Relaxed structures from a DFT study of an adlayer of NH3 on Al-terminated D023-ZrAl3(110)

They can include metastable forms and reference structures, such as a clean host or a free molecule. Learned potentials proposed many of the starting structures, and made any amorphous part.

A slab (Al66H3NZr18), relaxed in rev-vdW-DF2 with the first 48 atoms held:
88
Lattice="12.1265 0 0 -0.2084 12.1247 0 0 0 25" pbc="T T F"
Al 6.063 0 6
Al 0.993 1.01 6
Al 8.05 2.021 6
Al 2.979 3.031 6
Al 10.036 4.042 6
Al 4.966 5.052 6
Al -0.104 6.062 6
Al 6.952 7.073 6
Al 1.882 8.083 6
Al 8.938 9.094 6
Al 3.869 10.104 6
Al 10.925 11.114 6
Al 3.529 0.505 7.417
Zr 10.662 1.439 7.417
Zr 5.437 2.602 7.417
Al 0.444 3.537 7.417
Al 7.502 4.546 7.417
Zr 2.508 5.481 7.417
Zr 9.41 6.644 7.417
Al 4.416 7.579 7.417
Al 11.474 8.588 7.417
Zr 6.481 9.523 7.417
Zr 1.256 10.685 7.417
Al 8.389 11.62 7.417
Al 6.063 0 8.834
Al 0.993 1.01 8.834
Al 8.05 2.021 8.834
Al 2.979 3.031 8.834
Al 10.036 4.042 8.834
Al 4.966 5.052 8.834
Al -0.104 6.062 8.834
Al 6.952 7.073 8.834
Al 1.882 8.083 8.834
Al 8.938 9.094 8.834
Al 3.869 10.104 8.834
Al 10.925 11.114 8.834
Zr 3.451 0.581 10.25
Al 10.584 1.516 10.25
Al 5.515 2.525 10.25
Zr 0.522 3.46 10.25
Zr 7.423 4.623 10.25
Al 2.43 5.558 10.25
Al 9.488 6.567 10.25
Zr 4.495 7.502 10.25
Zr 11.396 8.665 10.25
Al 6.403 9.599 10.25
Al 1.334 10.608 10.25
Zr 8.467 11.543 10.25
Al 8.046 2.019 11.571
Al 10.036 4.041 11.613
Al -0.102 6.064 11.571
Al 1.884 8.085 11.583
Al 3.869 10.104 11.584
Al 5.853 12.122 11.583
Al 1.003 1.029 11.725
Al 2.966 3.018 11.722
Al 4.98 5.065 11.723
Al 6.942 7.054 11.725
Al 8.951 9.104 11.718
Al 10.912 11.104 11.718
Zr 10.645 1.447 13.049
Zr 5.44 2.593 13.048
Zr 2.506 5.49 13.048
Zr 9.427 6.638 13.049
Zr 6.474 9.525 13.048
Zr 1.264 10.682 13.047
Al 3.459 0.571 13.421
Al 0.479 3.494 13.418
Al 7.467 4.589 13.409
Al 4.487 7.512 13.421
Al 11.412 8.663 13.406
Al 8.452 11.546 13.405
Al 8.037 1.989 14.199
Al -0.092 6.095 14.199
Al 1.889 8.09 14.23
Al 3.869 10.104 14.233
Al 5.848 12.118 14.23
Al 10.038 4.046 14.367
Al 0.992 1.029 14.55
Al 2.961 3.026 14.546
Al 4.986 5.057 14.547
Al 8.947 9.097 14.543
Al 10.917 11.112 14.543
Al 6.954 7.051 14.55
N 10.004 4.013 16.454
H 10.267 3.082 16.799
H 9.057 4.221 16.794
H 10.641 4.705 16.866

A slab (Al66H3NZr18), relaxed in rev-vdW-DF2 with the first 48 atoms held:
88
Lattice="12.1265 0 0 -0.2084 12.1247 0 0 0 25" pbc="T T F"
Al 6.063 0 6
Al 0.993 1.01 6
Al 8.05 2.021 6
Al 2.979 3.031 6
Al 10.036 4.042 6
Al 4.966 5.052 6
Al -0.104 6.062 6
Al 6.952 7.073 6
Al 1.882 8.083 6
Al 8.938 9.094 6
Al 3.869 10.104 6
Al 10.925 11.114 6
Al 3.529 0.505 7.417
Zr 10.662 1.439 7.417
Zr 5.437 2.602 7.417
Al 0.444 3.537 7.417
Al 7.502 4.546 7.417
Zr 2.508 5.481 7.417
Zr 9.41 6.644 7.417
Al 4.416 7.579 7.417
Al 11.474 8.588 7.417
Zr 6.481 9.523 7.417
Zr 1.256 10.685 7.417
Al 8.389 11.62 7.417
Al 6.063 0 8.834
Al 0.993 1.01 8.834
Al 8.05 2.021 8.834
Al 2.979 3.031 8.834
Al 10.036 4.042 8.834
Al 4.966 5.052 8.834
Al -0.104 6.062 8.834
Al 6.952 7.073 8.834
Al 1.882 8.083 8.834
Al 8.938 9.094 8.834
Al 3.869 10.104 8.834
Al 10.925 11.114 8.834
Zr 3.451 0.581 10.25
Al 10.584 1.516 10.25
Al 5.515 2.525 10.25
Zr 0.522 3.46 10.25
Zr 7.423 4.623 10.25
Al 2.43 5.558 10.25
Al 9.488 6.567 10.25
Zr 4.495 7.502 10.25
Zr 11.396 8.665 10.25
Al 6.403 9.599 10.25
Al 1.334 10.608 10.25
Zr 8.467 11.543 10.25
Al 8.052 2.022 11.584
Al 10.038 4.039 11.587
Al 12.019 6.069 11.584
Al 1.883 8.086 11.584
Al 3.867 10.105 11.587
Al 5.861 12.122 11.584
Al 1.003 1.021 11.707
Al 2.977 3.029 11.705
Al 4.984 5.07 11.72
Al 6.938 7.058 11.722
Al 8.949 9.104 11.719
Al 10.911 11.1 11.719
Zr 5.457 2.593 13.043
Zr 2.498 5.501 13.042
Zr 9.415 6.631 13.046
Zr 6.468 9.528 13.045
Zr 10.66 1.441 13.056
Zr 1.257 10.683 13.055
Al 3.442 0.586 13.447
Al 0.526 3.452 13.448
Al 7.442 4.605 13.413
Al 4.476 7.521 13.413
Al 11.409 8.642 13.4
Al 8.445 11.556 13.399
Al 8.06 2.016 14.234
Al 10.043 4.038 14.235
Al 12.019 6.059 14.231
Al 1.877 8.093 14.234
Al 3.865 10.111 14.235
Al 5.852 12.121 14.231
Al 3.015 3.068 14.486
Al 4.983 5.071 14.54
Al 6.939 7.06 14.543
Al 8.943 9.098 14.531
Al 10.896 11.085 14.515
Al 0.978 0.994 14.624
N 1.048 1.058 16.704
H 2.008 0.928 17.044
H 0.462 0.322 17.116
H 0.713 1.964 17.054

A slab (Al66H12N4Zr18), relaxed in rev-vdW-DF2 with the first 48 atoms held:
100
Lattice="12.1265 0 0 -0.2084 12.1247 0 0 0 25" pbc="T T F"
Al 6.063 0 6
Al 0.993 1.01 6
Al 8.05 2.021 6
Al 2.979 3.031 6
Al 10.036 4.042 6
Al 4.966 5.052 6
Al -0.104 6.062 6
Al 6.952 7.073 6
Al 1.882 8.083 6
Al 8.938 9.094 6
Al 3.869 10.104 6
Al 10.925 11.114 6
Al 3.529 0.505 7.417
Zr 10.662 1.439 7.417
Zr 5.437 2.602 7.417
Al 0.444 3.537 7.417
Al 7.502 4.546 7.417
Zr 2.508 5.481 7.417
Zr 9.41 6.644 7.417
Al 4.416 7.579 7.417
Al 11.474 8.588 7.417
Zr 6.481 9.523 7.417
Zr 1.256 10.685 7.417
Al 8.389 11.62 7.417
Al 6.063 0 8.834
Al 0.993 1.01 8.834
Al 8.05 2.021 8.834
Al 2.979 3.031 8.834
Al 10.036 4.042 8.834
Al 4.966 5.052 8.834
Al -0.104 6.062 8.834
Al 6.952 7.073 8.834
Al 1.882 8.083 8.834
Al 8.938 9.094 8.834
Al 3.869 10.104 8.834
Al 10.925 11.114 8.834
Zr 3.451 0.581 10.25
Al 10.584 1.516 10.25
Al 5.515 2.525 10.25
Zr 0.522 3.46 10.25
Zr 7.423 4.623 10.25
Al 2.43 5.558 10.25
Al 9.488 6.567 10.25
Zr 4.495 7.502 10.25
Zr 11.396 8.665 10.25
Al 6.403 9.599 10.25
Al 1.334 10.608 10.25
Zr 8.467 11.543 10.25
Al 6.063 0 11.579
Al 8.043 2.027 11.598
Al 10.031 4.048 11.564
Al -0.104 6.062 11.579
Al 1.889 8.076 11.599
Al 3.875 10.099 11.564
Al 0.999 1.016 11.702
Al 2.974 3.025 11.694
Al 4.983 5.07 11.73
Al 6.937 7.057 11.725
Al 8.948 9.103 11.701
Al 10.912 11.101 11.72
Zr 10.642 1.464 13.038
Zr 5.435 2.594 13.049
Zr 2.5 5.478 13.05
Zr 1.281 10.666 13.038
Zr 9.414 6.649 13.052
Zr 6.487 9.526 13.052
Al 3.442 0.594 13.412
Al 0.535 3.452 13.413
Al 7.45 4.587 13.373
Al 4.458 7.528 13.371
Al 11.419 8.652 13.457
Al 8.455 11.566 13.457
Al 6.041 0.001 14.21
Al 10.062 4.066 14.188
Al -0.103 6.04 14.21
Al 3.892 10.131 14.188
Al 8.035 2.026 14.328
Al 1.888 8.068 14.328
Al 0.964 0.98 14.489
Al 4.991 5.078 14.543
Al 6.917 7.037 14.526
Al 10.947 11.137 14.521
Al 2.996 3.047 14.594
Al 8.94 9.095 14.602
N 8.055 2.157 16.419
N 2.03 8.078 16.419
N 2.92 2.948 16.679
H 7.746 3.1 16.686
H 2.976 7.77 16.676
N 8.902 9.034 16.695
H 7.416 1.477 16.847
H 9.005 2.007 16.78
H 1.355 7.432 16.846
H 1.878 9.024 16.789
H 3.162 2.002 16.997
H 1.974 3.163 17.014
H 9.14 8.085 17.005
H 7.95 9.243 17.022
H 3.582 3.618 17.093
H 9.559 9.703 17.116

A slab (Al66H12N4Zr18), relaxed in rev-vdW-DF2 with the first 48 atoms held:
100
Lattice="12.1265 0 0 -0.2084 12.1247 0 0 0 25" pbc="T T F"
Al 6.063 0 6
Al 0.993 1.01 6
Al 8.05 2.021 6
Al 2.979 3.031 6
Al 10.036 4.042 6
Al 4.966 5.052 6
Al -0.104 6.062 6
Al 6.952 7.073 6
Al 1.882 8.083 6
Al 8.938 9.094 6
Al 3.869 10.104 6
Al 10.925 11.114 6
Al 3.529 0.505 7.417
Zr 10.662 1.439 7.417
Zr 5.437 2.602 7.417
Al 0.444 3.537 7.417
Al 7.502 4.546 7.417
Zr 2.508 5.481 7.417
Zr 9.41 6.644 7.417
Al 4.416 7.579 7.417
Al 11.474 8.588 7.417
Zr 6.481 9.523 7.417
Zr 1.256 10.685 7.417
Al 8.389 11.62 7.417
Al 6.063 0 8.834
Al 0.993 1.01 8.834
Al 8.05 2.021 8.834
Al 2.979 3.031 8.834
Al 10.036 4.042 8.834
Al 4.966 5.052 8.834
Al -0.104 6.062 8.834
Al 6.952 7.073 8.834
Al 1.882 8.083 8.834
Al 8.938 9.094 8.834
Al 3.869 10.104 8.834
Al 10.925 11.114 8.834
Zr 3.451 0.581 10.25
Al 10.584 1.516 10.25
Al 5.515 2.525 10.25
Zr 0.522 3.46 10.25
Zr 7.423 4.623 10.25
Al 2.43 5.558 10.25
Al 9.488 6.567 10.25
Zr 4.495 7.502 10.25
Zr 11.396 8.665 10.25
Al 6.403 9.599 10.25
Al 1.334 10.608 10.25
Zr 8.467 11.543 10.25
Al 6.063 0 11.579
Al 8.043 2.027 11.599
Al 10.03 4.048 11.564
Al -0.104 6.062 11.579
Al 1.889 8.076 11.599
Al 3.875 10.098 11.564
Al 0.999 1.016 11.702
Al 2.974 3.025 11.694
Al 4.983 5.07 11.73
Al 6.937 7.057 11.725
Al 8.948 9.103 11.701
Al 10.912 11.101 11.72
Zr 10.642 1.464 13.039
Zr 5.434 2.594 13.05
Zr 2.5 5.478 13.049
Zr 1.28 10.666 13.039
Zr 9.413 6.65 13.052
Zr 6.487 9.527 13.052
Al 3.442 0.594 13.413
Al 0.534 3.452 13.412
Al 7.45 4.588 13.371
Al 4.458 7.528 13.37
Al 11.418 8.653 13.457
Al 8.455 11.566 13.458
Al 6.04 0.001 14.21
Al 10.062 4.066 14.188
Al -0.103 6.04 14.21
Al 3.892 10.131 14.188
Al 8.035 2.027 14.328
Al 1.888 8.069 14.328
Al 0.963 0.98 14.488
Al 4.991 5.078 14.544
Al 6.917 7.037 14.526
Al 10.947 11.137 14.52
Al 2.995 3.047 14.594
Al 8.94 9.095 14.602
N 8.033 2.174 16.419
N 2.043 8.062 16.419
N 2.91 2.956 16.679
H 7.674 3.104 16.67
H 2.981 7.72 16.662
N 8.9 9.037 16.696
H 7.419 1.469 16.845
H 8.983 2.071 16.794
H 1.353 7.433 16.845
H 1.925 9.009 16.8
H 3.182 2.021 17.005
H 1.954 3.14 17.007
H 9.155 8.092 17.007
H 7.944 9.229 17.021
H 3.546 3.651 17.093
H 9.545 9.718 17.117

A slab (Al66H12N4Zr18), relaxed in rev-vdW-DF2 with the first 48 atoms held:
100
Lattice="12.1265 0 0 -0.2084 12.1247 0 0 0 25" pbc="T T F"
Al 6.063 0 6
Al 0.993 1.01 6
Al 8.05 2.021 6
Al 2.979 3.031 6
Al 10.036 4.042 6
Al 4.966 5.052 6
Al -0.104 6.062 6
Al 6.952 7.073 6
Al 1.882 8.083 6
Al 8.938 9.094 6
Al 3.869 10.104 6
Al 10.925 11.114 6
Al 3.529 0.505 7.417
Zr 10.662 1.439 7.417
Zr 5.437 2.602 7.417
Al 0.444 3.537 7.417
Al 7.502 4.546 7.417
Zr 2.508 5.481 7.417
Zr 9.41 6.644 7.417
Al 4.416 7.579 7.417
Al 11.474 8.588 7.417
Zr 6.481 9.523 7.417
Zr 1.256 10.685 7.417
Al 8.389 11.62 7.417
Al 6.063 0 8.834
Al 0.993 1.01 8.834
Al 8.05 2.021 8.834
Al 2.979 3.031 8.834
Al 10.036 4.042 8.834
Al 4.966 5.052 8.834
Al -0.104 6.062 8.834
Al 6.952 7.073 8.834
Al 1.882 8.083 8.834
Al 8.938 9.094 8.834
Al 3.869 10.104 8.834
Al 10.925 11.114 8.834
Zr 3.451 0.581 10.25
Al 10.584 1.516 10.25
Al 5.515 2.525 10.25
Zr 0.522 3.46 10.25
Zr 7.423 4.623 10.25
Al 2.43 5.558 10.25
Al 9.488 6.567 10.25
Zr 4.495 7.502 10.25
Zr 11.396 8.665 10.25
Al 6.403 9.599 10.25
Al 1.334 10.608 10.25
Zr 8.467 11.543 10.25
Al 6.063 0 11.579
Al 8.043 2.027 11.599
Al 10.031 4.048 11.564
Al -0.104 6.062 11.579
Al 1.889 8.076 11.598
Al 3.875 10.098 11.564
Al 0.999 1.016 11.702
Al 2.974 3.025 11.694
Al 4.983 5.07 11.73
Al 6.937 7.057 11.725
Al 8.948 9.103 11.701
Al 10.912 11.101 11.72
Zr 10.642 1.464 13.039
Zr 5.435 2.594 13.049
Zr 2.5 5.478 13.05
Zr 1.281 10.666 13.038
Zr 9.414 6.649 13.052
Zr 6.487 9.526 13.053
Al 3.442 0.594 13.412
Al 0.535 3.452 13.414
Al 7.45 4.588 13.371
Al 4.459 7.528 13.371
Al 11.419 8.652 13.456
Al 8.455 11.566 13.459
Al 6.041 0.002 14.21
Al 10.062 4.066 14.188
Al -0.103 6.04 14.21
Al 3.892 10.131 14.188
Al 8.035 2.027 14.328
Al 1.889 8.069 14.328
Al 0.964 0.98 14.489
Al 4.991 5.078 14.543
Al 6.917 7.037 14.526
Al 10.947 11.137 14.52
Al 2.996 3.047 14.594
Al 8.94 9.095 14.602
N 8.037 2.171 16.419
N 2.032 8.078 16.419
N 2.919 2.949 16.679
H 7.689 3.105 16.673
H 2.981 7.776 16.674
N 8.91 9.028 16.695
H 7.418 1.472 16.846
H 8.988 2.06 16.791
H 1.363 7.426 16.846
H 1.874 9.023 16.79
H 3.162 2.004 16.998
H 1.972 3.164 17.014
H 9.169 8.082 17.001
H 7.957 9.218 17.027
H 3.58 3.621 17.093
H 9.557 9.708 17.116

A slab (Al66H12N4Zr18), relaxed in rev-vdW-DF2 with the first 48 atoms held:
100
Lattice="12.1265 0 0 -0.2084 12.1247 0 0 0 25" pbc="T T F"
Al 6.063 0 6
Al 0.993 1.01 6
Al 8.05 2.021 6
Al 2.979 3.031 6
Al 10.036 4.042 6
Al 4.966 5.052 6
Al -0.104 6.062 6
Al 6.952 7.073 6
Al 1.882 8.083 6
Al 8.938 9.094 6
Al 3.869 10.104 6
Al 10.925 11.114 6
Al 3.529 0.505 7.417
Zr 10.662 1.439 7.417
Zr 5.437 2.602 7.417
Al 0.444 3.537 7.417
Al 7.502 4.546 7.417
Zr 2.508 5.481 7.417
Zr 9.41 6.644 7.417
Al 4.416 7.579 7.417
Al 11.474 8.588 7.417
Zr 6.481 9.523 7.417
Zr 1.256 10.685 7.417
Al 8.389 11.62 7.417
Al 6.063 0 8.834
Al 0.993 1.01 8.834
Al 8.05 2.021 8.834
Al 2.979 3.031 8.834
Al 10.036 4.042 8.834
Al 4.966 5.052 8.834
Al -0.104 6.062 8.834
Al 6.952 7.073 8.834
Al 1.882 8.083 8.834
Al 8.938 9.094 8.834
Al 3.869 10.104 8.834
Al 10.925 11.114 8.834
Zr 3.451 0.581 10.25
Al 10.584 1.516 10.25
Al 5.515 2.525 10.25
Zr 0.522 3.46 10.25
Zr 7.423 4.623 10.25
Al 2.43 5.558 10.25
Al 9.488 6.567 10.25
Zr 4.495 7.502 10.25
Zr 11.396 8.665 10.25
Al 6.403 9.599 10.25
Al 1.334 10.608 10.25
Zr 8.467 11.543 10.25
Al 6.063 0 11.589
Al 8.042 2.024 11.565
Al 10.028 4.047 11.599
Al -0.104 6.062 11.571
Al 1.89 8.078 11.599
Al 3.876 10.1 11.565
Al 0.999 1.022 11.71
Al 2.971 3.024 11.699
Al 4.979 5.072 11.728
Al 6.939 7.053 11.728
Al 8.947 9.101 11.699
Al 10.919 11.102 11.71
Zr 10.635 1.457 13.039
Zr 5.435 2.6 13.045
Zr 6.483 9.525 13.045
Zr 1.283 10.668 13.039
Zr 2.499 5.474 13.056
Zr 9.419 6.651 13.056
Al 3.45 0.592 13.402
Al 7.458 4.596 13.366
Al 4.46 7.529 13.367
Al 8.468 11.532 13.402
Al 0.501 3.464 13.461
Al 11.417 8.661 13.461
Al 6.063 0 14.233
Al 8.023 1.991 14.192
Al -0.104 6.062 14.189
Al 3.895 10.133 14.193
Al 10.025 4.051 14.328
Al 1.892 8.074 14.328
Al 0.967 0.987 14.502
Al 4.986 5.091 14.537
Al 6.932 7.034 14.537
Al 10.95 11.138 14.503
Al 2.99 3.035 14.604
Al 8.929 9.089 14.604
N 9.822 4.126 16.412
N 2.093 7.999 16.412
H 8.913 4.567 16.607
H 2.993 7.541 16.609
N 3.228 2.733 16.661
N 8.681 9.392 16.661
H 3.631 1.794 16.781
H 9.837 3.191 16.836
H 10.554 4.708 16.837
H 1.351 7.431 16.838
H 2.095 8.935 16.835
H 8.208 10.299 16.77
H 3.891 3.417 17.048
H 8.072 8.666 17.06
H 2.35 2.773 17.191
H 9.562 9.426 17.186

A slab (Al66H18N6Zr18), relaxed in rev-vdW-DF2 with the first 48 atoms held:
108
Lattice="12.1265 0 0 -0.2084 12.1247 0 0 0 25" pbc="T T F"
Al 6.063 0 6
Al 0.993 1.01 6
Al 8.05 2.021 6
Al 2.979 3.031 6
Al 10.036 4.042 6
Al 4.966 5.052 6
Al -0.104 6.062 6
Al 6.952 7.073 6
Al 1.882 8.083 6
Al 8.938 9.094 6
Al 3.869 10.104 6
Al 10.925 11.114 6
Al 3.529 0.505 7.417
Zr 10.662 1.439 7.417
Zr 5.437 2.602 7.417
Al 0.444 3.537 7.417
Al 7.502 4.546 7.417
Zr 2.508 5.481 7.417
Zr 9.41 6.644 7.417
Al 4.416 7.579 7.417
Al 11.474 8.588 7.417
Zr 6.481 9.523 7.417
Zr 1.256 10.685 7.417
Al 8.389 11.62 7.417
Al 6.063 0 8.834
Al 0.993 1.01 8.834
Al 8.05 2.021 8.834
Al 2.979 3.031 8.834
Al 10.036 4.042 8.834
Al 4.966 5.052 8.834
Al -0.104 6.062 8.834
Al 6.952 7.073 8.834
Al 1.882 8.083 8.834
Al 8.938 9.094 8.834
Al 3.869 10.104 8.834
Al 10.925 11.114 8.834
Zr 3.451 0.581 10.25
Al 10.584 1.516 10.25
Al 5.515 2.525 10.25
Zr 0.522 3.46 10.25
Zr 7.423 4.623 10.25
Al 2.43 5.558 10.25
Al 9.488 6.567 10.25
Zr 4.495 7.502 10.25
Zr 11.396 8.665 10.25
Al 6.403 9.599 10.25
Al 1.334 10.608 10.25
Zr 8.467 11.543 10.25
Al 6.054 0 11.597
Al 8.048 2.01 11.563
Al 10.027 4.041 11.597
Al 12.021 6.052 11.563
Al 1.873 8.083 11.597
Al 3.867 10.093 11.562
Al 0.999 1.02 11.713
Al 2.97 3.018 11.695
Al 4.971 5.061 11.713
Al 6.943 7.059 11.695
Al 8.944 9.103 11.713
Al 10.916 11.101 11.695
Zr 10.644 1.438 13.036
Zr 5.442 2.593 13.048
Zr 2.49 5.48 13.036
Zr 9.416 6.634 13.049
Zr 6.463 9.521 13.037
Zr 1.262 10.676 13.048
Al 3.465 0.58 13.435
Al 0.499 3.467 13.394
Al 7.438 4.622 13.434
Al 4.471 7.509 13.395
Al 11.411 8.663 13.434
Al 8.444 11.55 13.396
Al 8.041 2.018 14.18
Al 12.014 6.059 14.181
Al 3.86 10.101 14.179
Al 6.061 0.001 14.319
Al 10.034 4.042 14.319
Al 1.88 8.084 14.319
Al 0.966 1.007 14.501
Al 4.939 5.048 14.499
Al 8.912 9.089 14.499
Al 2.976 3.036 14.586
Al 6.949 7.078 14.586
Al 10.922 11.119 14.586
N 10.218 3.811 16.399
N 2.055 7.866 16.401
N 6.015 11.911 16.401
H 10.896 3.043 16.519
H 2.737 7.104 16.532
H 6.681 11.136 16.54
N 2.95 3.017 16.682
N 6.939 7.032 16.681
N 10.906 11.077 16.68
H 9.333 3.519 16.832
H 1.168 7.57 16.83
H 5.121 11.637 16.827
H 6.582 0.63 16.867
H 10.573 4.653 16.871
H 2.398 8.714 16.869
H 2.729 2.078 17.04
H 3.863 3.323 17.046
H 2.232 3.667 17.026
H 6.807 6.072 17.026
H 7.828 7.41 17.041
H 6.171 7.609 17.046
H 10.784 10.116 17.026
H 11.787 11.467 17.044
H 10.128 11.644 17.041

A slab (Al66H18N6Zr18), relaxed in rev-vdW-DF2 with the first 48 atoms held:
108
Lattice="12.1265 0 0 -0.2084 12.1247 0 0 0 25" pbc="T T F"
Al 6.063 0 6
Al 0.993 1.01 6
Al 8.05 2.021 6
Al 2.979 3.031 6
Al 10.036 4.042 6
Al 4.966 5.052 6
Al -0.104 6.062 6
Al 6.952 7.073 6
Al 1.882 8.083 6
Al 8.938 9.094 6
Al 3.869 10.104 6
Al 10.925 11.114 6
Al 3.529 0.505 7.417
Zr 10.662 1.439 7.417
Zr 5.437 2.602 7.417
Al 0.444 3.537 7.417
Al 7.502 4.546 7.417
Zr 2.508 5.481 7.417
Zr 9.41 6.644 7.417
Al 4.416 7.579 7.417
Al 11.474 8.588 7.417
Zr 6.481 9.523 7.417
Zr 1.256 10.685 7.417
Al 8.389 11.62 7.417
Al 6.063 0 8.834
Al 0.993 1.01 8.834
Al 8.05 2.021 8.834
Al 2.979 3.031 8.834
Al 10.036 4.042 8.834
Al 4.966 5.052 8.834
Al -0.104 6.062 8.834
Al 6.952 7.073 8.834
Al 1.882 8.083 8.834
Al 8.938 9.094 8.834
Al 3.869 10.104 8.834
Al 10.925 11.114 8.834
Zr 3.451 0.581 10.25
Al 10.584 1.516 10.25
Al 5.515 2.525 10.25
Zr 0.522 3.46 10.25
Zr 7.423 4.623 10.25
Al 2.43 5.558 10.25
Al 9.488 6.567 10.25
Zr 4.495 7.502 10.25
Zr 11.396 8.665 10.25
Al 6.403 9.599 10.25
Al 1.334 10.608 10.25
Zr 8.467 11.543 10.25
Al 6.072 0 11.596
Al 8.051 2.031 11.563
Al 10.044 4.042 11.597
Al -0.103 6.073 11.563
Al 1.891 8.083 11.597
Al 3.87 10.114 11.563
Al 1.002 1.024 11.695
Al 2.974 3.022 11.713
Al 4.975 5.065 11.695
Al 6.947 7.063 11.713
Al 8.948 9.107 11.695
Al 10.92 11.105 11.713
Zr 10.656 1.449 13.048
Zr 5.455 2.603 13.037
Zr 2.502 5.49 13.049
Zr 9.428 6.645 13.036
Zr 6.475 9.531 13.049
Zr 1.274 10.687 13.037
Al 3.474 0.574 13.396
Al 0.507 3.462 13.435
Al 7.446 4.616 13.395
Al 4.479 7.503 13.435
Al 11.419 8.657 13.395
Al 8.452 11.544 13.435
Al 8.058 2.023 14.18
Al -0.096 6.065 14.18
Al 3.877 10.106 14.18
Al 10.038 4.04 14.319
Al 1.884 8.082 14.319
Al 5.857 12.123 14.319
Al 3.005 3.035 14.499
Al 6.978 7.076 14.499
Al 10.95 11.118 14.499
Al 0.996 1.005 14.586
Al 4.968 5.047 14.586
Al 8.941 9.088 14.586
N 5.902 0.21 16.402
N 9.871 4.253 16.401
N 1.72 8.293 16.402
H 5.228 0.977 16.542
H 9.191 5.016 16.539
H 1.043 9.059 16.542
N 1.026 1.029 16.681
N 5.001 5.067 16.681
N 8.975 9.107 16.681
H 6.795 0.494 16.827
H 10.76 4.545 16.828
H 2.611 8.581 16.827
H 9.527 3.404 16.867
H 1.374 7.444 16.867
H 5.346 11.486 16.866
H 1.794 0.44 17.026
H 0.14 0.654 17.048
H 1.173 1.983 17.037
H 5.766 4.475 17.024
H 4.114 4.695 17.049
H 5.151 6.02 17.039
H 9.741 8.514 17.022
H 8.088 8.734 17.049
H 9.126 10.059 17.04

A slab (Al66H18N6Zr18), relaxed in rev-vdW-DF2 with the first 48 atoms held:
108
Lattice="12.1265 0 0 -0.2084 12.1247 0 0 0 25" pbc="T T F"
Al 6.063 0 6
Al 0.993 1.01 6
Al 8.05 2.021 6
Al 2.979 3.031 6
Al 10.036 4.042 6
Al 4.966 5.052 6
Al -0.104 6.062 6
Al 6.952 7.073 6
Al 1.882 8.083 6
Al 8.938 9.094 6
Al 3.869 10.104 6
Al 10.925 11.114 6
Al 3.529 0.505 7.417
Zr 10.662 1.439 7.417
Zr 5.437 2.602 7.417
Al 0.444 3.537 7.417
Al 7.502 4.546 7.417
Zr 2.508 5.481 7.417
Zr 9.41 6.644 7.417
Al 4.416 7.579 7.417
Al 11.474 8.588 7.417
Zr 6.481 9.523 7.417
Zr 1.256 10.685 7.417
Al 8.389 11.62 7.417
Al 6.063 0 8.834
Al 0.993 1.01 8.834
Al 8.05 2.021 8.834
Al 2.979 3.031 8.834
Al 10.036 4.042 8.834
Al 4.966 5.052 8.834
Al -0.104 6.062 8.834
Al 6.952 7.073 8.834
Al 1.882 8.083 8.834
Al 8.938 9.094 8.834
Al 3.869 10.104 8.834
Al 10.925 11.114 8.834
Zr 3.451 0.581 10.25
Al 10.584 1.516 10.25
Al 5.515 2.525 10.25
Zr 0.522 3.46 10.25
Zr 7.423 4.623 10.25
Al 2.43 5.558 10.25
Al 9.488 6.567 10.25
Zr 4.495 7.502 10.25
Zr 11.396 8.665 10.25
Al 6.403 9.599 10.25
Al 1.334 10.608 10.25
Zr 8.467 11.543 10.25
Al 6.072 0 11.596
Al 8.051 2.031 11.563
Al 10.044 4.042 11.596
Al -0.103 6.072 11.563
Al 1.891 8.083 11.596
Al 3.869 10.114 11.563
Al 1.002 1.024 11.695
Al 2.974 3.022 11.713
Al 4.975 5.065 11.695
Al 6.947 7.064 11.713
Al 8.948 9.107 11.695
Al 10.919 11.105 11.713
Zr 10.656 1.449 13.049
Zr 5.455 2.603 13.036
Zr 2.502 5.49 13.049
Zr 9.428 6.645 13.036
Zr 6.475 9.531 13.049
Zr 1.274 10.686 13.036
Al 3.473 0.575 13.395
Al 0.506 3.462 13.435
Al 7.446 4.616 13.395
Al 4.479 7.503 13.435
Al 11.419 8.658 13.395
Al 8.452 11.545 13.435
Al 8.058 2.024 14.18
Al -0.096 6.066 14.18
Al 3.877 10.107 14.18
Al 6.065 -0.001 14.318
Al 10.038 4.041 14.318
Al 1.884 8.083 14.318
Al 3.004 3.035 14.499
Al 6.977 7.077 14.499
Al 10.95 11.119 14.499
Al 0.995 1.005 14.586
Al 4.968 5.047 14.586
Al 8.941 9.088 14.585
N 5.913 0.198 16.403
N 9.884 4.241 16.403
N 1.733 8.281 16.403
H 5.235 0.959 16.556
H 9.205 5.002 16.555
H 1.058 9.045 16.557
N 1.049 1.007 16.68
N 5.024 5.045 16.68
N 8.998 9.086 16.68
H 6.807 0.485 16.822
H 10.777 4.529 16.823
H 2.628 8.565 16.822
H 9.546 3.386 16.864
H 1.392 7.427 16.863
H 5.366 11.468 16.863
H 1.836 0.432 17.004
H 1.178 1.959 17.049
H 5.809 4.463 17.001
H 9.781 8.503 17
H 0.178 0.605 17.055
H 4.152 4.647 17.056
H 5.161 5.994 17.051
H 8.125 8.689 17.056
H 9.136 10.035 17.051
